Calculated properties

Q: What does HSE give for vanadium substituting for gallium in corundum-type Ga2O3?
A: The distance from the V atom to its nearest neighbour, O (charge -1) is 2.06 Å and the displacement of the V atom from the lattice site (charge -1) is 0.05 Å.

Task: estimate the r²SCAN result for an O atom (bonded to 3 In; 3.01 Å from the defect) at an O vacancy (charge +2; the missing O was bonded to 3 In; nearest metals In at 2.0 Å, In at 2.3 Å, Zn at 3.3 Å, In at 3.3 Å and In at 3.6 Å) in amorphous In-Zn-O with In:Zn = 2:1 (remark: such values missed their lab check; a learned potential made the glass; the structure isn't a minimum in HSE06; includes a lasting rearrangement of the glass).
Answer: quadrupole coupling C_Q of ¹⁷O 4.51 MHz and field-gradient asymmetry η 0.44

Task: estimate the r²SCAN result for Si on Hf's site next to a vacancy of O in monoclinic HfO2 in P21/c (on the O site with 3 Hf neighbours at a mean 2.08 Å, net spin 1 μB at charge +1 and 0 μB at charge 0, in a metastable form at charge 0) (remark: one charge is never the lowest (negative U); such energies were too low in their lab check).
Answer: vertical photoionization energy (electron release from charge 0) 2.55 eV

Task: estimate the CCSD(T)//ωB97X-D3(BJ) result for the gas-phase ion-pair formation e⁻ + AlCl2(dmp) → AlCl(dmp)⁺ + Cl⁻ + e⁻ (dmp: 3-dimethylaminopropyl) (remark: not checked against measurements).
Answer: thermochemical threshold energy at 0 K 7.18 eV

Task: estimate the DD-PBE0 on HSE06 geometries result for nickel substituting for silicon (Ni_Si) in sinoite (Si2N2O) (charge -2, spin 1, about C1 symmetry, nucleus: Ni with 1 O at 1.88 Å and 3 N at 1.93 to 1.96 Å, part of the defect and with the most spin) (remark: transition-metal guests' couplings missed their lab check; the orbital term is left out, and may be large).
Answer: axial ⁶¹Ni hyperfine coupling b (A∥ = a + 2b) 10.2 MHz

Task: estimate the DD-r²SCAN result for Ca on Ga's site next to interstitial H in wurtzite GaN in P63mc (in its lowest form at each charge) (remark: not checked against measurements).
Answer: relaxation volume (charge +1, Fermi level at the valence band top) 13.9 Å³, relaxation volume (charge +1, Fermi level at the conduction band bottom) 19.9 Å³, slope of the formation energy with tensile biaxial strain in the (001) plane (charge +1, Fermi level at the valence band top) -326 meV/%, slope of the formation energy with tensile strain under uniaxial stress along [100] (charge +1, Fermi level at the valence band top, minimum over orientations) -112 meV/% and slope of the formation energy with tensile strain under uniaxial stress along [100] (charge +1, Fermi level at the valence band top, maximum over orientations) -107 meV/%

Task: estimate the r²SCAN+rVV10 result for an isolated Au atom adsorbed at the B-type ledge of Pd(111) (triangular microfacet geometry) (remark: this method missed its lab check on barriers; the slab's magnetism may be an artefact).
Answer: hopping barrier on the upper terrace 0.118 eV, hopping barrier along the step's foot 0.501 eV, barrier for descending the step by a hop, from its upper edge 0.509 eV, Ehrlich-Schwoebel barrier by a hop (descent saddle less terrace saddle) 0.382 eV, barrier for descending the step by exchange, from its upper edge 0.355 eV and Ehrlich-Schwoebel barrier by exchange (descent saddle less terrace saddle) 0.229 eV

Task: estimate the ωB97X-D3(BJ) result for the reactant complex of the gas-phase ligand exchange W((CH3)3CN)2(N(CH3)2)2 + BH3 → WH((CH3)3CN)2(N(CH3)2) + BH2N(CH3)2 (singlet).
Answer: B-N distance (bond that the reaction forms) 1.56 Å and B-N Mayer bond order (bond that the reaction forms) 0.87

Q: What does HSE give for lithium substituting for silicon (Li_Si) in zircon-type ZrSiO4 (with the pure elements as reservoirs) (remark: not converged with the cell's size; not checked against measurements)?
A: The formation energy with Fermi level at valence band top (charge +3) is 5.66 eV.

Q: What does r²SCAN ΔSCF on r²SCAN+rVV10 geometries give for an F atom (bonded to Sn, and to Cu of the surface; one of 3 alike) of intact adsorbed SnF4 on bare Cu(111) (coverage 1.14 per nm²) (remark: its lab check passed, but had no case like this; partly dissociated, with a bond stretched by over 18%)?
A: The core-level F 1s binding energy (from the Fermi level, calibrated to one measured line) is 683.65 eV.

Task: estimate the HSE result for nickel substituting for titanium (Ni_Ti) in anatase TiO2 (charge -2, spin 1, about D2d symmetry, nucleus: Ni with 6 O at 2.01 to 2.09 Å, part of the defect and with the most spin) (remark: not checked against measurements).
Answer: quadrupole coupling eQVzz/h of ⁶¹Ni 4.99 MHz and field-gradient asymmetry η 0.00

Q: What does ωB97M-V//r²SCAN+rVV10 give for Mo(CO)6 adsorbed on α-cristobalite SiO2(101) with 4.9 F per nm² (coverage 0.61 per nm², intact) (remark: not checked against measurements)?
A: The adsorption energy (negative if bound) is -0.53 eV.

Q: What does DD-r²SCAN give for silver substituting for zirconium (Ag_Zr) in baddeleyite (ZrO2) (net spin 0 μB at charge -1 and 1 μB at charge -2) (remark: the host also self-traps holes; such barriers missed their lab check, and real ones can be far lower)?
A: The classical capture barrier from the configuration-coordinate curves (hole capture at charge -2) is 0.38 eV and the Marcus capture barrier (hole capture at charge -2) is 0.25 eV.

Q: What does r²SCAN+rVV10 on rev-vdW-DF2 geometries give for an ordered monolayer of the thiol C12H26S (R-SH → RS* + H*, R = dodecyl, H* on a surface anion) on bare tetragonal SrTiO3(001), TiO2-ended (3.3 molecules per nm², 1 per cell) (remark: not checked against measurements)?
A: The reaction energy per molecule (from the uncoated surface and the gas, negative if favourable) is -2.03 eV.

Task: estimate the HSE result for osmium substituting for indium (Os_In) in zinc-blende InP (in its lowest form at each charge).
Answer: relaxation volume (charge 0) -16.6 Å³, slope of the formation energy with tensile biaxial strain in the (001) plane (charge 0, minimum over orientations) 34 meV/%, slope of the formation energy with tensile biaxial strain in the (001) plane (charge 0, maximum over orientations) 83 meV/%, slope of the formation energy with tensile strain under uniaxial stress along [110] (charge 0, minimum over orientations) -11 meV/% and slope of the formation energy with tensile strain under uniaxial stress along [110] (charge 0, maximum over orientations) 44 meV/%

Task: estimate the optB88-vdW//rev-vdW-DF2 result for CH2/Al-terminated Al3Ti(110) with an C precoverage of 12.1 nm⁻² (1.4 nm² cell) (remark: the same calculation in rev-vdW-DF2 missed its lab check on clean surfaces; the surface itself rearranges; the layer rearranges into a lower form than its reference; an adsorbed state may be short-lived; the search may have missed a lower arrangement of the layer; may include a further rebuilding of the surface).
Answer: formation energy (against CH4(g) and H2(g)) -0.63 eV and change in adsorption energy from the clean surface (positive if weaker) -1.40 eV

Task: estimate the r²SCAN+rVV10 result for 3-atom Nb nucleus on H-terminated Si(111) (1 H per top Si) (lowest form found, including any reaction with the surface) (remark: this method missed its lab check; it reacts with the surface, and a lower structure may well be missing).
Answer: binding energy per atom against isolated adatoms (positive if bound) 1.38 eV

Task: estimate the RPBE on r²SCAN geometries result for nickel hopping between interstitial positions in Pd2Si in P-62m, hexagonal (remark: not checked against measurements; the whole cell distorts, so it may depend on the cell's size).
Answer: migration barrier (within the (001) plane) 1.53 eV, migration barrier (in all three dimensions) 2.64 eV and solution energy at the highest saddle (against bulk Ni) 1.89 eV

Q: What does HSE give for technetium substituting for silicon (Tc_Si) in zinc-blende Si0.5Ge0.5 in F-43m, cubic (an ordered alloy, charge 0, spin 1/2, about D2d symmetry, nucleus: Si with 4 Ge at 2.40 Å, 7.85 Å from the atom with the most spin, mean of 8 alike) (remark: the isotropic part lacks core polarization)?
A: The principal ²⁹Si hyperfine value (smallest in size) is 0.52 MHz, the principal ²⁹Si hyperfine value (middle in size) is 0.53 MHz and the principal ²⁹Si hyperfine value (largest in size) is 0.98 MHz.

Task: estimate the r²SCAN+rVV10 result for Hf0.5Zr0.5O2, o-phase, Pbca, antipolar (clamped to the polar phase's (011) plane at -2% biaxial strain, in its own lowest orientation, one quasi-random Hf16Zr16O64 cell).
Answer: effective coordination number of Hf 6.9, mean bond length of Hf 2.122 Å, effective coordination number of Zr 6.8, mean bond length of Zr 2.134 Å, effective coordination number of O 3.4 and mean bond length of O 2.126 Å

Task: estimate the HISS result for O-vacancy defect near the interface of an amorphous HfO2 film on amorphous Al2O3 (5.5 Å into the amorphous HfO2 from interface 1, at a site bonded to 3 Hf) (remark: one site in one model; not converged with the cell's size; a lower structure may be missing; the same calculation in HSE06 missed its lab check).
Answer: transition level above valence band of amorphous HfO2 (+2/0) 5.04 eV

Q: What does harmonic transition-state theory on r²SCAN+rVV10//rev-vdW-DF2 give for the reaction Ni(iPr-dad)2* → Ni(iPr-dad)* + iPr-dad* on Ni/Si-terminated NiSi(010) (axes b < a < c) (iPr-dad: 1,4-diisopropyl-1,4-diazabutadiene) (remark: the same calculation in rev-vdW-DF2 missed its lab check on barriers; the surface itself rearranges; the barrier may be far too high, as the path may not begin at the reactant's lowest pose; the saddle is mainly another motion than the bond's breaking)?
A: The log10 of the forward rate constant in s⁻¹ (200 °C) is 6.4, the log10 of the forward rate constant in s⁻¹ (300 °C) is 7.7, the log10 of the forward rate constant in s⁻¹ (400 °C) is 8.5, the log10 of the backward rate constant in s⁻¹ (300 °C, per site at unit coverages) is -18.4 and the log10 of the reaction probability per collision from the gas (300 °C) is 0.0.

Q: What does HSE06 on r²SCAN+rVV10 geometries give for layered hexagonal Al0.75Sc0.25N kept flat, O substituting on 6.25% of the anion sites, with vacancies on 2.08% of the cation sites compensating (clamped to the wurtzite phase's (0001) plane at +2% biaxial strain, one quasi-random Al35Sc12N45O3 cell) (remark: this method missed its lab check)?
A: The calculated band gap (counting any defect levels) is 3.1 eV.

Q: What does r²SCAN give for C on O's site with added H near the interface of amorphous HfO2 on amorphous InGaZnO4 (6.7 Å into the amorphous InGaZnO4 from interface 1) (remark: one site in one model; a metastable level in HSE06; the glass itself may hold the carrier; the passivant doesn't stay bonded at the defect; includes a wider rearrangement of the stack; the same calculation in HSE06 missed its lab check)?
A: The transition level above valence band of amorphous InGaZnO4 (+1/0) is 1.24 eV.